| Formula | Case | Theory | Remark | Result |
|---|---|---|---|---|
| an NbOI2-type monolayer of NbOBr2 | at +4% biaxial strain, relaxed from a polar start | r2SCAN meta-GGA | not checked against measurements | VB edge position relative to E_vac on the upper side -5.827 eV; conduction band minimum relative to the top vacuum level -4.491 eV |
| CH3O(a) → HCHO(a) + H(a) on RhAl(110)-Al/Rh | - | rev-vdW-DF2 | not checked against measurements | reaction energy with each species adsorbed separately 0.35 eV |